DFT results

amorphous HfO₂ with 2 F substituted for each O at 2.5 per nm², from the bare surface, recoil ejection of HfF from the surface, kick along the outward normal to the group HfF as a whole, which has 2 Hf-O and 2 Hf-F bonds to the surface and whose Hf lies 1.83 Å below the highest atom, 1.19 nm² cell at 0 K by r2SCAN (remark: not checked against measurements; a learned potential made the glass) -> frozen-atom removal energy (to take neutral HfF far away with every atom frozen) 19.51 eV
amorphous phase of In-Ga-Zn-O with 4:1:1 cation stoichiometry, In atom (neighbours O at 2.11, 2.14, 2.15, 2.27 and 2.35 Å; H at 1.93 Å; nearest metal In at 3.19 Å; 1.93 Å from the defect) at an O vacancy holding one H (charge +1; as H on metal; the missing O was bonded to 4 In; nearest metals In at 2.1 Å, In at 2.2 Å, In at 2.3 Å, In at 2.8 Å and In at 3.8 Å) by HSE06 ΔSCF on r²SCAN geometries (remark: not checked against measurements; a learned potential made the glass; without the cell's charged background, about 0.2 eV higher per unit of positive charge) -> core-level In 3d binding-energy shift (relative to its element's mean in the defect-free film) 0.20 eV
interstitial N in the subsurface of Al/Ru-terminated RuAl(110), the most weakly bound atom of an adsorbed layer of 5.3 N atoms/nm² (4 per cell), with the others left on the surface, most stable site 2.15 to 4.3 Å deep by rev-vdW-DF2 -> largest displacement of a host atom (in the cell, from all its N atoms together) 0.34 Å, strain energy of the host lattice (in the cell, from all its N atoms together) 1.61 eV
α-cristobalite SiO₂(101) with 4.9 Q³ silanols/nm², Y atom (in C10H10O3Y; bonded to 8 C, and to 2 O of the surface) of the adsorbed product of the step O-Y(C5H5)2* + O3 → O-Y(C5H5)(C5H5O3)* (earlier: YCp3 binds at O-H and loses Cp as CpH), coverage 0.61 per nm² by r²SCAN+rVV10 (remark: the product may have lower forms) -> shortest bond length Y-C 2.58 Å, longest bond length Y-C 2.67 Å, shortest bond length Y-O (to the surface) 2.15 Å, longest bond length Y-O (to the surface) 2.45 Å, height above the adsorbate-free surface's top heavy atom 1.4 Å
clean Ge(001)-2x1, reaction SnH4(g) → SnH3* + H* (dissociative adsorption) at the two atoms of one dimer (bare Ge and bare Ge), 2.56 nm² cell by r²SCAN+rVV10 -> length of the new Sn-Ge bond in the product 2.61 Å, length of the new H-Ge bond in the product 1.54 Å
MoC in P-6m2, F trapped at a vacancy of C, F next to 6 Mo and 8 C, including the vacancy's formation, F taken from F2 gas, removed C referred to the pure element by RPBE on rescaled r²SCAN geometries (remark: not checked against measurements) -> solution energy (without zero-point energy) 0.07 eV, solution energy (with zero-point energy from r2SCAN) 0.11 eV
amorphous In-Ga oxide (In:Ga = 1:1), O atom (bonded to 3 Ga; 3.75 Å from the defect) at interstitial H (charge -1; as a hydroxyl; nearest metals Ga at 2.3 Å, In at 2.6 Å, In at 2.7 Å, Ga at 2.7 Å and Ga at 2.7 Å) by LAK on r²SCAN geometries (remark: such values missed their lab check; a learned potential made the glass; metals trap two of the electrons, and in HSE06 such forms are almost never as stable as charge +1; includes a lasting rearrangement of the glass) -> quadrupole coupling C_Q of ¹⁷O 4.92 MHz
IrH(CO)4 adsorbed on Ir(111) precovered with 7.8 O per nm², 1.03 nm² cell by optB88-vdW//rev-vdW-DF2 (remark: the same calculation in rev-vdW-DF2 missed its lab check on clean surfaces; the layer rearranges into a higher form than its reference, and a lower one may exist; an adsorbed state may be short-lived) -> adsorption energy (negative if bound) -0.99 eV
Si-Ge bond breaking by acid hydrolysis (H₃O⁺, aqueous) in the SiH₂(OH)-GeH₃ cluster model of SiGe, 3 further explicit waters, etchant at 1 mol/L, direct path with no adduct by r²SCAN-D4/SMD//B3LYP-D4 (remark: this method missed its lab check; probably too high, as the hydronium must stay beside the bond; ωB97M-V's barriers for Ge and SiGe are far above those from measured etch rates) -> Gibbs energy barrier at 25 °C (largest rise from the reactants or any minimum reached first) 126.3 kJ/mol, log10 of the Eyring rate per bond in s⁻¹ (25 °C, 1 mol/L of etchant) -9.3
C in Fd-3m, Al on C's site next to O on C's site, charge -2, C1 symmetry, atom: the defect's O, with 1 C and 1 Al as neighbours by r2SCAN -> single-atom (Einstein) wavenumber (stiffest axis, with all other atoms held) 1203 cm-1, single-atom (Einstein) wavenumber (middle axis, with all other atoms held) 653 cm-1, single-atom (Einstein) wavenumber (softest axis, with all other atoms held) 404 cm-1
non-crystalline InGaZnO₄ formed by cooling at 3 kelvin per picosecond, O atom (neighbours Ga at 1.82 Å (which has 4 O), Ga at 2.07 Å (4 O), In at 2.12 Å (6 O); 3.53 Å from the defect) at an O vacancy holding one H (charge -1; as H on metal; the missing O was bonded to 1 In, 1 Ga and 2 Zn; nearest metals Zn at 1.3 Å, Ga at 1.9 Å, Zn at 1.9 Å, In at 2.6 Å and Ga at 3.2 Å) by LAK ΔSCF on r²SCAN geometries (remark: not checked against measurements; a learned potential made the glass; it may ionize in a larger cell; metals trap two of the electrons, and in HSE06 such forms are almost never as stable as charge +1; without the cell's charged background, about 0.2 eV higher per unit of positive charge) -> core-level O 1s binding-energy shift (relative to its element's mean in the defect-free film) -0.48 eV
breaking of the In-Sb bond in a cluster model of InSb, In(OH)₂(H₂O)-SbH₂, on reaction with HCl in the aqueous phase, 3 further explicit waters, etchant at 1 mol/L, its parts already together, a path on which the metal first binds the new group by PBE0-D3(BJ)/SMD//B3LYP-D4 (remark: this method missed its lab check; the vibrations don't confirm a saddle; includes the metal's uptake of water; the metal may hold too few waters) -> Gibbs energy of the third transition state relative to the separated reactants (In-Sb breaks, 25 °C) 20.7 kJ/mol
amorphous phase of Nb₂O₅, one H2O molecule, at one cell's bottleneck, centred 1.93 Å from the nearest atom of the undisturbed glass, closest contact H to O 1.69 Å by transition-state theory on r²SCAN+rVV10 (remark: not checked against measurements; a learned potential made the glass; may hold only below about 10^-8 Pa; for the intact gas, which may also react with the glass; uncertain by an order of magnitude or more; a real film may be far more permeable) -> log10 of the permeability in mol/(m s Pa) (that cell's, dilute gas, 25 °C) -18.5
α-quartz GeO2 in P3121, Al on Ge's site next to F on O's site, charge 0, atom: Al with 3 O at 1.70 to 1.72 Å and 1 F at 1.87 Å, part of the defect by r²SCAN ΔSCF (remark: such values missed their lab check, which had only other elements) -> core-level Al 2p binding-energy shift (relative to Al on Ge's site at charge -1) 1.65 eV, initial-state part of the Al 2p shift (relative to Al on Ge's site at charge -1) 1.55 eV, final-state (screening) part of the Al 2p shift (relative to Al on Ge's site at charge -1) 0.10 eV
amorphous phase of In-Ga-Zn-O with 1:2:1 cation stoichiometry, Zn atom (bonded to 4 O; 3.85 Å from the defect) at an O vacancy holding one H (charge +1; as H on metal; the missing O was bonded to 2 In and 1 Ga; nearest metals Ga at 1.9 Å, In at 2.3 Å, In at 2.3 Å, Zn at 3.0 Å and In at 3.7 Å) by LAK on r²SCAN geometries (remark: such values missed their lab check; a learned potential made the glass) -> quadrupole coupling C_Q of ⁶⁷Zn 18.5 MHz
W(110) with an adatom, reaction W* + 3 CO(g) → W(CO)3(g) at the added W atom (originally bonded to 4 W), 1.77 nm² cell by RPBE//r²SCAN+rVV10 (remark: not checked against measurements) -> overall reaction energy per atom removed 0.09 eV
gas-phase dissociative electron attachment e⁻ + Co(vtms)(CO)2(NO) → Co(vtms)(CO)2 + NO⁻, vtms: vinyltrimethylsilane by PBE0-D3(BJ)//ωB97X-D3(BJ) (remark: not checked against measurements) -> thermochemical threshold energy at 0 K 1.12 eV
a-Al₂O₃-coated a-InGa₃Zn₂O₈, Al atom (bonded to 5 O at 1.80 to 1.99 Å; 3.2 Å from the defect's centre; 0.1 Å into the amorphous InGa3Zn2O8 from the interface) at an O vacancy with added S (charge +2; 1.4 Å into the amorphous InGa3Zn2O8 from the interface) in a stack by PBEsol ΔSCF on HSE06 geometries (remark: atoms' shifts narrowly missed their lab check; one small model of the interface; includes a wider rearrangement of the stack; an unsure alignment; atoms move off their sites; the frozen core made Al's shifts 12% off in test molecules) -> core-level Al 2p binding-energy shift (relative to the same atom without the defect) 1.01 eV, initial-state part of the Al 2p shift (relative to the same atom without the defect) 1.13 eV, final-state (screening) part of the Al 2p shift (relative to the same atom without the defect) -0.12 eV
free-standing TiO₂(110) thin film (rutile, P42/mnm, 4 cation layers), 2×1 cell, with 1 × (3 O replaced by 2 N) on each face per 38 Å² cell by one-shot HSE06 on r²SCAN+rVV10 orbitals and geometries (remark: not checked against measurements; these methods wrongly put other TiO2 phases below rutile) -> energy relative to the bulk rutile (P42/mnm) phase and free NH3 and H2O at 0 K 699.9 meV per cation
amorphous phase of In-Ga-Zn-O with 1:3:6 cation stoichiometry, O atom (bonded to 1 Ga and 2 Zn; 2.85 Å from the defect) at an O vacancy with one H 2.9 Å away (charge -1; as H on metal; the missing O was bonded to 1 Ga and 2 Zn; the metals nearest to the vacant site are Ga at 1.5 Å, Zn at 1.7 Å, Zn at 1.8 Å, Zn at 2.7 Å and Ga at 3.3 Å) by r2SCAN (remark: such values missed their lab check; a learned potential made the glass; metals trap two of the electrons, and in HSE06 such forms are almost never as stable as charge +1) -> quadrupole coupling C_Q of ¹⁷O 4.20 MHz, field-gradient asymmetry η 0.46
shorted capacitor of polar (Pca21) Hf0.5Zr0.5O2 (001) on Ti-ended TiN(111) and under Mo(110), 8 cation planes thick, ordered alloy, rock-salt TiN and bcc Mo strained to fit the film, abrupt single-domain model, polarization counted from cubic fluorite, polarized toward the top interface, at the interface that the polarization points toward by r²SCAN+rVV10 (remark: not checked against measurements) -> areal density of contacts from the film's O to the electrode's Mo 11.4 per nm², shortest length of contacts from the film's O to the electrode's Mo 2.12 Å, mean length of contacts from the film's O to the electrode's Mo 2.19 Å, areal density of contacts from the film's Zr to the electrode's Mo 13.9 per nm², shortest length of contacts from the film's Zr to the electrode's Mo 2.78 Å, mean length of contacts from the film's Zr to the electrode's Mo 3.17 Å
gallium(III) nitride, rhenium substitutional on gallium, charge +2, spin 1, about C3v symmetry, nucleus: Ga with 4 N at 1.93 to 2.03 Å, 3.27 Å from the atom with the most spin, mean of 3 alike by PBEsol on HSE06 geometries (remark: the isotropic part lacks core polarization) -> isotropic ⁶⁹Ga hyperfine coupling a 37.6 MHz, axial ⁶⁹Ga hyperfine coupling b (A∥ = a + 2b) 3.50 MHz
interstitial C atom in the vicinity of the a-Al₂O₃/a-InGaZn₄O₇ interface, 5.5 Å into the amorphous Al2O3 from interface 2, bonded to 1 Al + 2 O at charge +2, Fermi level at the VBM of amorphous InGaZn4O7, against graphite by r2SCAN (remark: one site in one model; not converged with the cell's size; not checked against measurements) -> formation energy (charge +2) -0.79 eV
In₂O₃ (amorphous), O atom (bonded to 4 In; 3.50 Å from the defect) (the lower in coupling of 2 such) at an O vacancy (charge +2; the missing O was bonded to 3 In; nearest metals In at 2.2 Å, In at 2.3 Å, In at 2.4 Å, In at 3.1 Å and In at 3.2 Å) by LAK on r²SCAN geometries (remark: such values missed their lab check; a learned potential made the glass) -> quadrupole coupling C_Q of ¹⁷O -2.69 MHz